With HSE06, we obtain for carbon substituting for oxygen in o-hafnia in Pca2₁ (on the O site with 3 Hf neighbours at a mean 2.10 Å, net spin 0 μB at charge 0 and 1 μB at charge -1, in a metastable form at charge -1) (remark: a lower electronic state was found; such energies were too low in their lab check) a Franck-Condon photoionization energy for electron release from charge -1 of 4.30 eV and a photon energy of vertical emission on hole capture at charge -1, if radiative of 1.79 eV.